{"compound": "α-tin(II) oxide", "space_group": "No. 129", "system": "O vacancy neighboring a N atom occupying an O lattice site (V_O–N_O), -1 charge state, C1 symmetry, close to C2", "method": "RPBE at r2SCAN's lattice", "mean N–Sn distance (defect N to 4 Sn neighbours) [Å]": 2.205}